Task: estimate the phonons at Γ and the response to a field (r2SCAN+rVV10) result for SnGeTe2 (R3m) (temperature: 900, bands: hse06, carriers: electrons, doping: 19).
Answer: static permittivity, as AMSET was given it 157.9 and polar phonon's effective energy 17 meV

Task: estimate the HSE06 result for Rb2Mn3S4 (Ibam, No. 72) (temperature: 300) (remark: without scattering by spins).
Answer: lattice thermal conductivity in its best direction at 300 K by the Boltzmann equation in HSE06 1.55 W/(m K), mean lattice thermal conductivity with one isotope of each element at 300 K by the Boltzmann equation in HSE06 1.14 W/(m K), lattice thermal conductivity along a at 300 K by the Boltzmann equation in HSE06 1.55 W/(m K), lattice thermal conductivity along b at 300 K by the Boltzmann equation in HSE06 1.18 W/(m K) and lattice thermal conductivity along c at 300 K by the Boltzmann equation in HSE06 0.67 W/(m K)

Task: estimate the r2SCAN+rVV10, from the Fermi surface result for Cu3Sn (P63/mmc, No. 194).
Answer: mean plasma frequency 7.34 eV

Task: estimate the Boltzmann equation in r2SCAN result for MgTa2Se4 (Pnnm, No. 58) (temperature: 300).
Answer: mean lattice thermal conductivity in r2SCAN at 300 K 8.5 W/(m K), lattice thermal conductivity in its worst direction at 300 K by the Boltzmann equation in r2SCAN 3.09 W/(m K), ratio of the best direction's lattice thermal conductivity to the worst's at 300 K by the Boltzmann equation in r2SCAN 3.87, mean width of the phonons, as a share of their frequency, at 300 K by the Boltzmann equation in r2SCAN 0.77 % and share of the lattice thermal conductivity that is tunnelling between modes at 300 K by the Boltzmann equation in r2SCAN 1.58 %